Simulation summary

- orthorhombic LiSrVO4 (space group Cmcm): PBE+U magnetic moment per atom 0.00 Bohr magnetons per atom